Calculated properties

We ran rigid-ion Morse (force field) on ilmenite-type ZnTiO3 (R-3) and found that its atomic volume is 10.4 Å³ per atom.
When GaAlO3 (R-3) is calculated with PBEsol, the cell parameter a is 4.886 Å, the c lattice constant is 13.26 Å, the crystal density is 5.258 g/cm³, the average nearest-neighbor distance ⟨dNN⟩ is 1.884 Å and the minimum nearest-neighbour distance is 1.876 Å.
We ran vdW-DF-C09 on WRuO4 (Cmmm) (remark: doubtful: it includes the strain energy of another functional's geometry) and found that its ΔEf is -1.74 eV per atom.
When ordered ZnZr0.5Ti0.5O3 (C2/m) is calculated with MACE-MPA-0+D3(BJ) (machine-learned potential), the G_Hill is 67.28 GPa, the isotropic Young's modulus in the Voigt–Reuss–Hill (VRH) scheme is 172.9 GPa and the highest Gamma-point phonon wavenumber of the calculated cell is 746.1 cm⁻¹.